Computed values

Formula, Space group, System, Functional, Result
TaCoNi(100) surface, I4mm, 7.8 Å film, PBEsol+DMFT, largest screened d-shell local moment in the paramagnetic phase 0.642 Bohr magnetons; highest instantaneous on-site magnetic moment of the d electrons 1.515 Bohr magnetons; quasiparticle mass renormalisation 1.795
MnPd2Ga, P4/mmm, -, PBEsol+DMFT, largest screened d-shell local moment in the paramagnetic phase 3.867 Bohr magnetons; highest instantaneous on-site magnetic moment of the d electrons 3.958 Bohr magnetons